DFT results

r2SCAN+rVV10 predicts that the band of the umbrella of SiH3 bonded to Ge (2 modes per cell) at the reacting site after the step Si2H6(g) → SiH3* + SiH3* (at two bonded surface atoms (bare Ge and bare Ge)) on Si(110) covered with hydrogen except at the reacting site (supercell cross-section 1.3 nm²) (remark: the product may have lower forms) has an intensity-weighted ⟨ν̃_harm⟩ of 860 1/cm and a harmonic band position after H → D exchange of 635 1/cm.

PBEsol at r2SCAN's lattice gives a defect pair of fluorine on the carbon site and carbon on the silicon site in 4H-SiC (No. 186) (4H polytype, charge +3, Cs symmetry, local vibrational mode: the highest of 2) a harmonic frequency ω of 1037 1/cm.

PBEsol predicts that the band of the Hf-Cl stretch of Cl bonded to Hf (one mode per cell) at the reacting site before the step (O)2HfCl2* + H2O → (O)2HfCl(OH)* + HCl (earlier: HfCl4 binds at O-H and loses Cl as HCl, then the grafted group loses Cl as HCl to another O-H) on HfO2(-111) (monoclinic, hydroxylated, terminal OH 2.3/nm², bridging OH 2.3/nm²) (supercell cross-section 1.3 nm²) (remark: such values missed their lab check in r2SCAN+rVV10) has a harmonic frequency ω of 366 1/cm.

r2SCAN+rVV10 gives a gain peak (mostly the Si-H stretch of SiH2 bonded to two O; the higher in wavenumber of 2 such) in the infrared difference spectrum (after less before, reacting groups only, field normal to the surface, 20 cm-1 line width) of the step O-SiH3* + H2O → O-SiH2(OH)* + H2 (earlier: SiH3(NiPr2) binds at O-H and loses NiPr2 as HNiPr2) on α-cristobalite SiO2(101) with a single-silanol density of 4.9 nm⁻² (supercell cross-section 1.6 nm²) (remark: such values missed their lab check in r2SCAN+rVV10; the product may have lower forms) a harmonic frequency ω of 2276 1/cm.

r2SCAN+rVV10 gives the band of the umbrella of CH3 bonded to O (3 modes per cell) at the reacting site after the step N-H* + Hf(OMe)4 → N-Hf(OMe)3* + MeOH on NH2/NH-terminated β-Si3N4(0001) (6.0 NH2 nm⁻², 6.0 NH nm⁻²) (supercell cross-section 1.5 nm²) (remark: such values missed their lab check in r2SCAN+rVV10; the product may have lower forms) an intensity-weighted ⟨ν̃_harm⟩ of 1459 1/cm and a harmonic band position after H → D exchange of 1062 1/cm.

RPBE at r2SCAN's lattice gives a defect pair of a hydrogen interstitial and a vacant gallium site in ZnGaInO4 (No. 10) (Ga and Zn ordered in rows, charge -2, Cs symmetry, local vibrational mode: the 2nd highest of 3, a bend or wag of H across its bond to O) a harmonic frequency ω of 948 1/cm.

HSE06 at r2SCAN's lattice predicts that a defect pair of a hydrogen interstitial and carbon on the oxygen site in α-Al2O3 (charge +3, C1 symmetry, local vibrational mode: the 3rd highest of 4, a bend or wag of H across its bond to C) has a harmonic frequency ω of 1284 1/cm.

ωB97X-D3(BJ) gives gaseous IrO2Br⁺ (doublet, cation of: bromodioxoiridium) a harm. freq. (mode 1/6, ascending) of 148 1/cm, a harm. freq. (mode 2/6, ascending) of 185 1/cm, a harm. freq. (mode 3/6, ascending) of 273 1/cm, a harm. freq. (mode 4/6, ascending) of 340 1/cm, a harm. freq. (mode 5/6, ascending) of 1019 1/cm and a harm. freq. (mode 6/6, ascending) of 1124 1/cm.

PBEsol gives the band of the Al-N stretch of NH2 bonded to Al (mixed with the rock of NH2 bonded to Al; motion of the slab's own bonds; the higher in wavenumber of 2 such; one mode per cell) at the reacting site before the step N-H* + MoO2Cl2 → N-MoO2Cl* + HCl on AlN(10-10), with one NH2 on each top Al and one H on each top N (0.9 nm² cell) a harmonic frequency ω of 750 1/cm.

rev-vdW-DF2 predicts that the band of the rock of CH3 bonded to Si (the highest in wavenumber of 3 such; 3 modes per cell) at the reacting site after the step Ge-H* + SiMe3(NMe2) → Ge-SiMe3* + HNMe2 on H-terminated Ge(100)-(2×1) (one H per dimer atom) (supercell cross-section 1.3 nm²) (remark: the product may have lower forms) has an intensity-weighted ⟨ν̃_harm⟩ of 826 1/cm.

r2SCAN+rVV10 gives a gain peak (mostly the antisymmetric N-C stretch of CH3 bonded to N) in the infrared difference spectrum (after less before, reacting groups only, field normal to the surface, 20 cm-1 line width) of the step Hf(NMe2)4 → Hf(NMe2)3* + NMe2* on Ru(0001) (clean) (supercell cross-section 1.0 nm²) (remark: such values missed their lab check in r2SCAN+rVV10; the product may have lower forms) a harmonic frequency ω of 1170 1/cm.

RPBE at r2SCAN's lattice gives a hydrogen interstitial in ZnSe (charge +1, C3v symmetry, local vibrational mode: the highest of 2, mainly a stretch of Se-H) a harmonic frequency calculated in the 64-atom host supercell with one k-point of 2254 1/cm.

PBEsol at r2SCAN's lattice gives a defect pair of a hydrogen interstitial and lanthanum on the zirconium site in monoclinic ZrO2 (No. 14) (charge -2, C1 symmetry, local vibrational mode: the 3rd highest of 3) a harmonic frequency calculated in the 72-atom host supercell with one k-point of 891 1/cm.

rev-vdW-DF2 predicts that the band of the antisymmetric deformation of CH3 bonded to C (2 modes per cell) at the reacting site after the step EtSH → SEt* + H* (EtSH dissociates at a bond to H) on Mo(110) (clean) (supercell cross-section 1.1 nm²) (remark: such values missed their lab check in r2SCAN+rVV10; the product may have lower forms) has an intensity-weighted ⟨ν̃_harm⟩ of 1435 1/cm.

RPBE at r2SCAN's lattice predicts that a defect pair of an oxygen interstitial and a hydrogen interstitial in zinc-blende SiGe (No. 216) (an ordered alloy, charge +1, C1 symmetry, local vibrational mode: the 3rd highest of 5 found about its light atoms) (remark: further local modes may be missing) has a harmonic frequency calculated in the 64-atom host supercell with one k-point of 716 1/cm.

ωB97X-D3(BJ) predicts that gaseous SbCl2I⁻ (doublet, anion of: dichloroiodoantimony) has a harm. freq. (mode 1/6, ascending) of 27 1/cm, a harm. freq. (mode 2/6, ascending) of 64 1/cm, a harm. freq. (mode 3/6, ascending) of 115 1/cm, a harm. freq. (mode 4/6, ascending) of 139 1/cm, a harm. freq. (mode 5/6, ascending) of 236 1/cm and a harm. freq. (mode 6/6, ascending) of 353 1/cm.

ωB97X-D3(BJ) predicts that gaseous SeHF⁺ (doublet, cation of: fluorohydridoselenium) has a harm. freq. (mode 1/3, ascending) of 813 1/cm, a harm. freq. (mode 2/3, ascending) of 914 1/cm and a harm. freq. (mode 3/3, ascending) of 2384 1/cm.

HSE06 at r2SCAN's lattice gives a defect pair of a hydrogen interstitial and aluminum on the hafnium site in ZrHfO4 (No. 7) (polar orthorhombic phase, Hf and Zr in alternate (001) planes, charge -2, C1 symmetry, local vibrational mode: the 2nd highest of 3) a harmonic frequency calculated in the 96-atom host supercell with one k-point of 1210 1/cm.

rev-vdW-DF2 gives the band of the O-H stretch of weakly hydrogen-bonded OH bonded to Sn (6 modes per cell) on hydroxylated rutile SnO2(110), with 4.7 terminal OH and 4.7 bridging OH per nm² (supercell cross-section 1.3 nm²) (remark: such values missed their lab check in r2SCAN+rVV10) an intensity-weighted ⟨ν̃_harm⟩ of 3565 1/cm.

ωB97X-D3(BJ) predicts that gaseous RhCl(OH)⁺ (triplet, cation of: chloro(hydroxo)rhodium) has a harm. freq. (mode 1/6, ascending) of 185 1/cm, a harm. freq. (mode 2/6, ascending) of 360 1/cm, a harm. freq. (mode 3/6, ascending) of 461 1/cm, a harm. freq. (mode 4/6, ascending) of 778 1/cm, a harm. freq. (mode 5/6, ascending) of 987 1/cm and a harm. freq. (mode 6/6, ascending) of 3679 1/cm.

ωB97X-D3(BJ) gives gaseous SiClI2 (name: chlorodiiodosilyl radical) a harm. freq. (mode 1/6, ascending) of 79 1/cm, a harm. freq. (mode 2/6, ascending) of 118 1/cm, a harm. freq. (mode 3/6, ascending) of 163 1/cm, a harm. freq. (mode 4/6, ascending) of 326 1/cm, a harm. freq. (mode 5/6, ascending) of 439 1/cm and a harm. freq. (mode 6/6, ascending) of 565 1/cm.

rev-vdW-DF2 predicts that the band of the symmetric stretch of H bonded to two Si (one mode per cell) at the reacting site after the step Si2H6(g) → Si2H5* + H* (at the two atoms of one dimer (bare Si and bare Si)) on clean Si0.75Ge0.25(001)-2×1 (2.4 nm² cell) (remark: the product may have lower forms) has a harmonic frequency ω of 946 1/cm.

r2SCAN+rVV10 predicts that the band of the in-plane vibration of H bonded to three Co (the higher in wavenumber of 2 such; one mode per cell) at the reacting site after the step EtSH → SEt* + H* (EtSH dissociates at a bond to H) on bare Co(0001) (0.8 nm² cell) (remark: such values missed their lab check in r2SCAN+rVV10; the product may have lower forms) has a harmonic frequency ω of 943 1/cm and a harmonic band position after H → D exchange of 670 1/cm.

ωB97X-D3(BJ) gives gaseous MoClBr2 (name: dibromochloromolybdenum) a harm. freq. (mode 1/6, ascending) of 56 1/cm, a harm. freq. (mode 2/6, ascending) of 66 1/cm, a harm. freq. (mode 3/6, ascending) of 84 1/cm, a harm. freq. (mode 4/6, ascending) of 272 1/cm, a harm. freq. (mode 5/6, ascending) of 349 1/cm and a harm. freq. (mode 6/6, ascending) of 442 1/cm.

PBEsol at r2SCAN's lattice gives Si on Ga's site next to interstitial H in wurtzite GaN (P63mc) (charge 0, Cs symmetry, local vibrational mode: the 2nd highest of 11) a harmonic frequency ω of 1403 1/cm.

ωB97X-D3(BJ) gives gaseous AsHCl2⁻ (doublet, anion of: dichloroarsine) a harm. freq. (mode 1/6, ascending) of 56 1/cm, a harm. freq. (mode 2/6, ascending) of 125 1/cm, a harm. freq. (mode 3/6, ascending) of 193 1/cm, a harm. freq. (mode 4/6, ascending) of 245 1/cm, a harm. freq. (mode 5/6, ascending) of 866 1/cm and a harm. freq. (mode 6/6, ascending) of 2270 1/cm.

RPBE at r2SCAN's lattice predicts that a defect pair of zinc on the gallium site and carbon on the oxygen site in β-Ga2O3 (charge +3, at a 4-fold site of Ga and a 3-fold site of O, C1 symmetry, local vibrational mode: the 2nd highest of 3) (remark: its lab check passed, but had no case like this) has a harmonic frequency ω of 1321 1/cm.